Simulation summary

Compound  Space group  Method  Result  measured
CaAl$_2$SiO$_6$  Cc  DD-r²SCANH  offset of the lowest direct gap above the band gap computed with DD-r²SCANH 0.08 eV  -
TiNF  Pmmn  r²SCAN+rVV10  volume per atom 11.4 Å3/atom  -
ZnBe2N2  I4/mmm  DFT-HSE06  theoretical direct band gap 4.04 eV; ρ 3.67 g/cm3  -
PHF$_2$  Pnma  r²SCAN+D4  volume per atom 15.7 Å3/atom  -
YScNiSi$_2$  C2/m  DFT-r2SCAN  enthalpy of formation -0.86 eV/atom  -
Ce1 Ru3 Si2  Cccm, #66  DFT-r2SCAN  volume per atom 16.1 Å3/atom  -
KNiH$_3$  Pm$\bar{3}$m  r²SCAN+rVV10  enthalpy of formation -0.13 eV/atom  -
CsFeTiO$_4$  Pna2$_1$  r²SCAN+U  theoretical electronic band gap 3.41 eV  -
LiMnAsO$_4$  Pc  r²SCAN+U  enthalpy of formation -1.91 eV/atom  -
SrCaFe$_2$O$_6$  Imm2  r²SCAN+U  net magnetic moment μ 0.80 μB/atom  -
Dion–Jacobson CsLaTa$_2$O$_7$  -  r²SCANh  enthalpy of formation -3.23 eV/atom  -
Ag1 Te2 Tm1  P-3m1, #164  HSEsol  volume per atom 27.2 Å3/atom  -
GdCuAu  Imm2  DFT-r2SCAN  volume per atom 20.0 Å3/atom  -
MgZrPt$_2$Sb$_2$  P$\bar{4}$m2  optB86b-vdW  ρ 9.66 g/cm3; energy above the convex hull of competing phases -67 meV per atom  -
MgBe$_2$As$_2$  P$\bar{3}$m1  AFQMC on cohesion (with the RPA's size correction)  auxiliary-field QMC cohesive energy E$_{coh}$ 3.36 eV/atom; correlation share of E$_{coh}$ 40 %  -
rhombohedral NaAsF$_6$  R$\bar{3}$  r²SCANh  theoretical electronic band gap 8.04 eV  -
K$_2$NiSb$_2$  Cmcm  DFT-r2SCAN  ρ 4.05 g/cm3; atomisation energy per atom 2.73 eV/atom  -
Ba$_4$CoO$_5$  R$\bar{3}$m  r²SCAN+U  net magnetic moment μ 0.00 μB/atom  -
HfCoH$_6$  F$\bar{4}$3m  DFT-r2SCAN  ρ 6.95 g/cm3; energy above the convex hull of competing phases -1 meV per atom; atomisation energy per atom 3.39 eV/atom; total DOS at the Fermi energy 0.17 per eV per atom  -
LaPtSb$_2$  P4/nmm  DFT-r2SCAN  ρ 9.17 g/cm3; energy above the convex hull of competing phases 130 meV per atom; atomisation energy per atom 4.63 eV/atom; total DOS at the Fermi energy 0.73 per eV per atom  -
Tl2BaTe2  R-3m  r²SCAN+rVV10  ρ 6.97 g/cm3; energy above the convex hull of competing phases 19 meV per atom; atomisation energy per atom 3.42 eV/atom  -
Bi$_5$Br$_9$F$_6$  P3  DFT-PBE  enthalpy of formation -1.38 eV/atom  -
V$_4$Co$_4$Ge$_5$  P$\bar{4}$3m  DFT-r2SCAN  net magnetic moment μ 0.15 μB/atom  -
Cs$_2$LaIO$_6$  Fm$\bar{3}$m  r²SCAN+rVV10  ρ 6.37 g/cm3; atomisation energy per atom 4.30 eV/atom  -
Te$_4$O$_{11}$F$_2$  C2  a learned potential, harmonic, on a structure that the potential relaxed and DFT didn't  lowest Γ-point optical phonon frequency from a machine-learned potential (negative if imaginary) 99 cm^-1; ML-potential frequency of the top Gamma-point phonon excluding the LO shift 898 cm^-1; MLIP-predicted frequency of the softest cell-doubling mode (negative for an unstable mode) 55 cm^-1; most negative phonon frequency (MLIP, 0 if no imaginary modes) 0 cm^-1; highest phonon wavenumber calculated with a machine-learning force field 928 cm^-1; average phonon frequency from a machine-learning interatomic potential 432 cm^-1  -
CsInSn$_2$Se$_6$  P1  HSEsol  theoretical electronic band gap 2.25 eV  CsInSn2Se6 (trigonal): band gap = 1.78 eV
AlBO$_3$  Pbcn  r²SCAN0  enthalpy of formation -2.97 eV/atom  -
Mn$_2$Co$_2$As$_3$S  Pm  DFT-PBE  volume per atom 13.5 Å3/atom  -
Eu$_2$Pt$_2$In  C2/c  DFT-PBE  ρ 11.12 g/cm3; energy above the convex hull of competing phases -2 meV per atom; atomisation energy per atom 4.36 eV/atom; total DOS at the Fermi energy 0.84 per eV per atom  -
La$_3$Sn$_4$  Cmcm  DFT-PBE  enthalpy of formation -0.76 eV/atom  -
Mn$_2$NiSi$_6$  Cmmm  DFT-r2SCAN  ρ 4.91 g/cm3; energy above the convex hull of competing phases 53 meV per atom; atomisation energy per atom 4.56 eV/atom; total DOS at the Fermi energy 0.39 per eV per atom  -
Cu$_3$PtTe$_2$I$_3$  P$\bar{3}$m1  r²SCAN+rVV10  net magnetic moment μ 0.00 μB/atom  -